{"formula": "w-AlN", "case": "substitutional Li on the Al site neighboring substitutional Sc on the Al site, charge -2, atom: Sc with 5 N at 1.96 to 2.85 Å, part of the defect", "xc": "r2SCAN ΔSCF", "remark": "such values missed their lab check, which had only other elements", "core-level Sc 2p binding-energy shift (relative to Sc on Al's site at charge 0) [eV]": -1.27, "initial-state part of the Sc 2p shift (relative to Sc on Al's site at charge 0) [eV]": -1.25, "final-state (screening) part of the Sc 2p shift (relative to Sc on Al's site at charge 0) [eV]": -0.02}